Calculated properties

compound, space group, case, functional, MLIP-BTE ⟨κ_lat⟩ at 300 K [W/m·K], MLIP-BTE lattice thermal conductivity κ_L in the best-conducting direction at 300 K [W/m·K], "lattice thermal conductivity along the least conductive direction at 300 K (BTE, machine-learned potential) [W/m·K]", ratio of maximum to minimum directional lattice thermal conductivity at 300 K from the Boltzmann transport equation with a machine learning interatomic potential, Tr(κ_L)/3 of the isotope-pure crystal at 300 K from the phonon Boltzmann equation with an ML interatomic potential [W/m·K], mean ratio of phonon linewidth to phonon frequency at 300 K from the Boltzmann equation with MLIP force constants [%]
Co2Sn3Se3, R-3, temperature: 300, "Boltzmann equation in PET-MAD, on a structure that the potential relaxed and DFT didn't", 6.66, 7.20, 6.40, 1.13, 6.81, 0.58
Lu3AlB2TeO12, R3, temperature: 300, "Boltzmann equation in PET-MAD, on a structure that the potential relaxed and DFT didn't", 6.98, 7.56, 5.80, 1.30, 7.01, 1.23